We ran LAK on r²SCAN geometries on a Zn atom (bonded to 4 O; 3.88 Å from the defect) at interstitial H (charge -1; as H on metal; nearest metals Zn at 1.7 Å, Ga at 1.8 Å, Zn at 2.7 Å, Ga at 2.9 Å and Zn at 3.0 Å) in InGaZnO4 in the amorphous phase (remark: such values missed their lab check; a learned potential made the glass; usually not the lowest form at this charge) and found that its quadrupole coupling C_Q of ⁶⁷Zn is 42.0 MHz.